* Al vacancy close to the Al₀.₂₅Ga₀.₇₅N(0001)/Al₂O₃ interface, in Al₀.₂₅Ga₀.₇₅N, 0.8 Å from interface 1 (Al₀.₂₅Ga₀.₇₅N (0001), Ga face, against Al₂O₃), 3 N + 1 O neighbours: HSE (remark: one site in one model; a metastable level; includes a wider rearrangement of the stack; not converged with the cell's size; a broken-symmetry spin state; this method missed its lab check) transition level above valence band of Al0.25Ga0.75N (+1/0) 2.55 eV, transition level below conduction band of Al0.25Ga0.75N (+1/0) 1.17 eV, transition level above valence band of amorphous Al2O3 (+1/0) 2.77 eV, transition level below conduction band of amorphous Al2O3 (+1/0) 2.67 eV